At the r2SCAN meta-GGA level, ordered Zr0.25Ti0.75N (Cmmm) (remark: 100% if the elements aren't told apart) shows a percentage area of the main crystallographic form in the equilibrium habit of 67 %.